GGA-PBE run on Sb2Te3, sheet finished: valence band maximum below the vacuum level = 4.68 eV
GGA-PBE run on Hf2TiS3Se3, sheet, +1% biaxial strain in its plane finished: valence band maximum below the vacuum level = 5.72 eV
GGA-PBEsol run on SnO, sheet, +6% biaxial strain in its plane finished: valence band maximum below the vacuum level = 5.07 eV
HSEsol run on TiSSe, sheet finished: valence band maximum below the vacuum level = 6.75 eV
HSE06@PBE run on BiSbGa2Te6, nanosheet (remark: doubtful) finished: valence band maximum below the vacuum level = 5.24 eV
WC run on NiPO3, nanosheet, same cell size and shape as TiPO3 finished: valence band maximum below the vacuum level = 7.24 eV
GGA-PBE run on MoW2S6, nanosheet finished: valence band maximum below the vacuum level = 5.74 eV
r²SCAN run on BiSbSeTe2, nanosheet, uniaxially strained by -3% along a shortest lattice vector finished: valence band maximum below the vacuum level = 5.08 eV